Computed values

r²SCAN+rVV10 run on amorphous SiO2 terminated with free OH groups at 1.4 per nm², etch step (*O)3SiF + HCl(g) → (*O)2SiClF + *OH (HCl breaking the Si-O back bond), at the Si that starts bonded to F at 1.58, O at 1.63, O at 1.63 and O at 1.65 Å, whose 1.65 Å bond breaks, 1.45 nm² cell (remark: one patch of a glass that a learned potential made; one site of one small amorphous model; the surface is metastable, as it has a lower form) finished: energy of the highest occupied state of the initial slab, referenced to vacuum = -8.04 eV, LUMO level of the slab before the etch step (E_vac = 0) = -2.21 eV
r²SCAN+rVV10 run on Si(110) with a monolayer of F (one on each outermost Si atom), etch step (*Si)(*SiF)2SiF + HF(g) → (*SiF)2SiF2 + *SiH (HF breaking the Si-Si back bond), 1.25 nm² cell (remark: its k-points omit Γ, so the gap may be too wide) finished: energy of the highest occupied state of the initial slab, referenced to vacuum = -7.01 eV, LUMO level of the slab before the etch step (E_vac = 0) = -5.02 eV